Computed values

According to r²SCAN, Cl solute at the bcc Mo Σ5 (001) twist grain boundary (minimum-energy interstitial configuration, one solute per 0.99 nm²) (remark: this method missed its lab check) has a segregation energy ΔE_seg from a bulk Mo substitutional site (negative if bound) of -2.18 eV.
According to r²SCAN, Cl at the coincidence interface of Mo(110) with bcc Ta(110) (substituting on the most open Mo site, one solute atom per 0.63 nm², matched at 9:8 surface cells, rotated by 19.5°, Ta strained by 1.1% and 1.1%) (remark: not checked against measurements; an idealized interface, with no sites tried inside the Ta; an atom of the conductor has entered the other material) has a segregation energy ΔE_seg from a bulk Mo substitutional site (negative if bound) of -1.84 eV.
At the r²SCAN level, Mn at the coincidence interface of Mo(110) with Al-terminated α-Al2O3(0001) (most stable interstitial site, one solute atom per 0.77 nm², matched at 11:4 surface cells, rotated by 7.1°, Al2O3 strained by 2.4% and -3.9%) (remark: not checked against measurements; an idealized interface, with no sites tried inside the Al2O3; the cell's two interfaces act on each other across the thin layer) shows a segregation energy ΔE_seg from a bulk Mo substitutional site (negative if bound) of -0.89 eV.
At the PBEsol level, F at the Mo(110)/Si-terminated 3C-SiC(111) coincidence interface (area per solute 0.84 nm², supercell with 6:5 surface cells, rotation angle 19.5°, in-plane strains in SiC of 2.3% and 0.2%) (remark: not checked against measurements; an idealized interface, with no sites tried inside the SiC) shows an E_seg,min (from a bulk Mo substitutional site, negative if bound) of -2.37 eV.
At the r²SCAN level, interfacial Cl at coincident Mo(110)/Ti(0001) (areal solute density 1/1.05 nm⁻², commensurate 15:14 surface cells, θ = 0.4°, ε(Ti) = 1.4%, -0.6%) (remark: not checked against measurements; an idealized interface, with no sites tried inside the Ti; the partner has distorted; a lower, rearranged form isn't counted) shows an E_seg,min (from a bulk Mo substitutional site, negative if bound) of -1.96 eV.
At the r²SCAN level, P at the Mo/TiN coincidence phase boundary, (110) plane of Mo against the N-terminated (111) plane of TiN (area per solute 0.98 nm², supercell with 14:13 surface cells, rotation angle 0.8°, in-plane strains in TiN of 0.2% and -2.7%) (remark: not checked against measurements; an idealized interface, with no sites tried inside the TiN) shows an E_seg,min (from a bulk Mo substitutional site, negative if bound) of -0.52 eV.
At the r²SCAN level, Ta at the Mo(110)/β-Si3N4(0001) coincidence interface (solute replacing Mo, d = 1.0 Å from the interface plane, solute density 1/1.05 nm⁻², coincidence cell 15:2, twist 19.5°, ε(Si3N4) = 3.6%, 1.5%) (remark: not checked against measurements; an idealized interface, with no sites tried inside the Si3N4) shows a segregation energy ΔE_seg from a bulk Mo substitutional site (negative if bound) of 0.00 eV.